Ge2SnCl4F4 in C2/m by r2SCAN+rVV10 -> ΔEf -1.72 eV atom⁻¹